Simulation summary

formula, symmetry, case, theory, remark, result
MgO, Fm-3m, "Na on Mg's site next to Ti on Mg's site, charge 0, spin 1/2, about Cs symmetry, nucleus: O with 5 Mg at 2.11 to 2.13 Å and 1 Ti at 2.12 Å, 2.12 Å from the atom with the most spin", hybrid DFT (HSE06), -, isotropic ¹⁷O hyperfine coupling a 0.98 MHz; axial ¹⁷O hyperfine coupling b (A∥ = a + 2b) -3.27 MHz; quadrupole coupling eQVzz/h of ¹⁷O -0.71 MHz; field-gradient asymmetry η 0.54; net spin on the atom (in its Voronoi cell) 0.023 electrons; net p spin on the atom (in its PAW sphere) 0.007 electrons
clean Cu(111) surface, -, "Cl atom (bonded to Al, and to Cu of the surface; one of 2 alike) of intact adsorbed AlMeCl2, adsorbate coverage of 1.14 per nm²", r2SCAN ΔSCF on r2SCAN+rVV10 geometries, not checked against measurements, "core-level Cl 2p3/2 binding-energy shift (relative to Cl bonded to Al in gaseous AlMeCl2, after adding the adsorbate-free surface's work function) -2.47 eV; initial-state part of the Cl 2p3/2 shift (relative to Cl bonded to Al in gaseous AlMeCl2, after adding the adsorbate-free surface's work function) 0.43 eV; final-state (screening) part of the Cl 2p3/2 shift (relative to Cl bonded to Al in gaseous AlMeCl2, after adding the adsorbate-free surface's work function) -2.90 eV"
"loss of one H atom from adsorbed CH3CH(CH3)OH to the Ir(111) surface, leaving CH3C(CH3)OH* and H*, at a CO precoverage of 7.8 per nm²", -, simulation cell of 1.03 nm² in the surface plane, optB88-vdW//rev-vdW-DF2, "the same calculation in rev-vdW-DF2 missed its lab check on clean surfaces' barriers; the layer rearranges into a higher form than its reference, and a lower one may exist; the barrier may be too high, as the path starts above the reactants' lowest state; the barrier may be too low, as DFT didn't follow the whole path", activation barrier from the adsorbed reactant 0.74 eV
amorphous InZnO_x (In/Zn = 1/5), -, "Zn atom (bonded to 4 O; 3.69 Å from the defect) at interstitial H (charge -1; as H on metal; nearest metals Zn at 1.7 Å, Zn at 1.7 Å, Zn at 2.9 Å, Zn at 3.1 Å and Zn at 3.2 Å)", DFT (r2SCAN), "not checked against measurements; a learned potential made the glass; usually not the lowest form at this charge; without the cell's charged background, about 0.2 eV higher per unit of positive charge; with the core hole its sign may differ", initial-state Zn 1s binding-energy shift (relative to its element's mean in the defect-free film) 0.09 eV; initial-state Zn 1s binding-energy shift (relative to the same atom without the defect) 0.04 eV